| crystal | symmetry | method | current spin polarisation (positive for majority spin) [%] | smallest principal plasma frequency [eV] | largest principal value of the plasma frequency tensor [eV] | ρλ [10⁻¹⁶ Ω m²] | resistivity–mean free path product along the most favorable axis [10⁻¹⁶ Ω m²] | ρλ along the worst axis [10⁻¹⁶ Ω m²] |
|---|---|---|---|---|---|---|---|---|
| KLu2Zn3Ge3 | P-6m2 | r2SCAN meta-GGA | 0.0 | 1.41 | 3.65 | 25.1 | 19.4 | 60.9 |